According to r²SCAN+rVV10 on a learned potential's paths, Cu migration by the vacancy mechanism in Cu2ZnGeTe4 in I-4 (path: the easiest) has a diffusion energy barrier of 0.99 eV. According to r²SCAN, interstitial H (H_{i}) diffusion in cubic ZnTe in F-43m (zinc-blende, -1 charge state) has an Em (3D) of 1.05 eV. According to RPA+ on HSE06's orbitals, Au migration by the interstitial mechanism in MgO (rock-salt, charge -1) (remark: this method missed its lab check) has an Em (3D) of 0.94 eV. At the RPA+ on HSE06's orbitals level, N migration by the vacancy mechanism in Y2O3 (bixbyite, on O's site, paired with a vacancy of O, charge +1) (remark: this method missed its lab check) shows an Em (3D) of 1.58 eV. According to r²SCAN, P migration by the interstitial mechanism in ZnS in F-43m (zinc-blende, charge -1) has an Em (3D) of 0.83 eV. At the HSE06 level, interstitial As (As_{i}) diffusion in BN (zinc-blende, +5 charge state) (remark: In r2SCAN a form with the displaced host atom further from the guest, or the host further rearranged, lies up to 1.0 eV below the lowest compact form; this method missed its lab check) shows an Em (3D) of 7.41 eV. At the RPA+ on r²SCAN's orbitals level, interstitial Zn (Zn_{i}) diffusion in AlAs (zinc-blende, +2 charge state) shows an Em (3D) of 0.63 eV. At the HSE06 level, interstitial B (B_{i}) diffusion in In2O3 (bixbyite, +3 charge state) (remark: this method missed its lab check) shows an Em (3D) of 1.92 eV. At the HSE06 level, diffusion of the N_{O}-Vac_{O} complex in SrTiO3 (tetragonal, +1 charge state) (remark: The test that the top is a first-order saddle didn't settle; this method missed its lab check) shows an Em (3D) of 1.45 eV. According to r²SCAN, interstitial Ni (Ni_{i}) diffusion in cubic GaP in F-43m (zinc-blende, neutral) has an Em (3D) of 0.66 eV. According to HSE06, interstitial Mo (Mo_{i}) diffusion in hexagonal WSe2 in P63/mmc (bulk 2H, +1 charge state, unpaired electrons: 5) has a migration barrier within the (0 0 1) plane of 0.58 eV. According to HSE06, interstitial Fe (Fe_{i}) diffusion in C (diamond-cubic, neutral, unpaired electrons: 2) has an Em (3D) of 0.64 eV. At the HSE06 level, interstitial Ni (Ni_{i}) diffusion in orthorhombic HfO2 in Pca21 (polar orthorhombic, neutral) shows a migration barrier Em in the [0 0 1] direction of 0.93 eV. According to r²SCAN on a learned potential's paths, interstitial Mg (Mg_{i}) diffusion in chalcopyrite MgSiAs2 (ion charge: 2, path: the easiest) has a diffusion energy barrier of 0.31 eV. At the HSE06 on a learned potential's paths level, Cd vacancy hopping in chalcopyrite CdSiP2 (ion charge: 2, path: the easiest) shows a diffusion energy barrier of 0.77 eV. According to HSE06, interstitial Fe (Fe_{i}) diffusion in SiC (3C, neutral, unpaired electrons: 2) (remark: this method missed its lab check) has an Em (3D) of 2.65 eV. According to r²SCAN on a learned potential's paths, interstitial Mg (Mg_{i}) diffusion in monoclinic Mg2C3 in C2/m (ion charge: 2, path: the easiest) has a diffusion energy barrier of 0.44 eV. At the CCSD(T) embedded in RPA+ level, interstitial F (F_{i}) diffusion in ZnO (wurtzite, -1 charge state) (remark: this method missed its lab check) shows a migration energy within the (0 0 1) plane of 0.87 eV. At the r²SCAN on a learned potential's paths level, S vacancy hopping in monoclinic La3YS4 in C2/m (path: the easiest) shows a diffusion energy barrier of 2.52 eV. According to HSE06, interstitial Fe (Fe_{i}) diffusion in hexagonal MoS2 in P63/mmc (bulk 2H, neutral, unpaired electrons: 2) (remark: By the program's test, r2SCAN's top is a crossing of two electronic states, and not a smooth saddle; In r2SCAN, at the highest saddle, 1.0 electrons are in levels that lie above the host's conduction edge or under 0.15 eV below it, so they may be the host's, and the defect may not hold this charge there) has a migration barrier within the (0 0 1) plane of 0.41 eV. According to r²SCAN, interstitial Pd (Pd_{i}) diffusion in cubic CdTe in F-43m (zinc-blende, neutral) has an Em (3D) of 0.31 eV. At the CCSD(T) embedded in RPA+ level, O vacancy hopping in BeO (wurtzite, +2 charge state) (remark: not checked against measurements) shows an energy barrier of the shortest elementary jump (2.68 Å) of 2.28 eV. According to r²SCAN, interstitial Na (Na_{i}) diffusion in cubic Si in Fd-3m (diamond-cubic, +1 charge state) has an Em (3D) of 1.20 eV. According to CCSD(T) embedded in RPA+, Na vacancy hopping in NaI (rock-salt, -1 charge state) has an energy barrier of the shortest elementary jump (4.57 Å) of 0.53 eV. According to HSE06, Ca migration by the interstitial mechanism in Si3N4 (β-phase, charge +2) (remark: this method missed its lab check) has an activation energy for migration along [0 0 1] of 0.15 eV. At the HSE06 level, interstitial Co (Co_{i}) diffusion in Si2N2O (orthorhombic, +1 charge state, unpaired electrons: 2) (remark: this method missed its lab check) shows an activation energy for migration along [0 0 1] of 0.26 eV. According to HSE06 on a learned potential's paths, Y vacancy hopping in M'-type YTaO4 (ion charge: 3, path: the easiest) has a diffusion energy barrier of 2.34 eV. At the HSE06 on a learned potential's paths level, O migration by the vacancy mechanism in Ba7SrTi8O24 in I4mm (charge: -2, path: the easiest) shows a diffusion energy barrier of 0.56 eV. At the r²SCAN on a learned potential's paths level, Mg vacancy hopping in orthorhombic MgB4 in Pnma (path: the easiest) shows a diffusion energy barrier of 0.52 eV. According to HSE06, interstitial Zn (Zn_{i}) diffusion in cubic Cu2O in Pn-3m (cuprite, neutral) has an Em (3D) of 0.76 eV. At the RPA+ on r²SCAN's orbitals level, C migration by the interstitial mechanism in ZnSe (zinc-blende, charge 0, unpaired electrons: 2) (remark: If the spin changes on the way, to 0 unpaired electrons, the barrier in r2SCAN could be as low as 0.99 eV; If the spin changes on the way, to 0 unpaired electrons, the barrier in HSE06 could be as low as 0.88 eV; In r2SCAN, in the smaller cell, this record's own spin lies at only 0.86 eV at the highest saddle of the path with 0 unpaired electrons; this method missed its lab check) shows an Em (3D) of 1.31 eV. At the HSE06 level, diffusion of the Hf_{Ti}-Vac_{Ti} complex in tetragonal TiO2 in I41/amd (anatase, -4 charge state) (remark: The r2SCAN search in 216 sites also met a path whose top is at only about 2.3 eV) shows a migration barrier within the (1 0 -1) plane of 2.80 eV and a highest transition state energy for dopant hopping of 2.80 eV.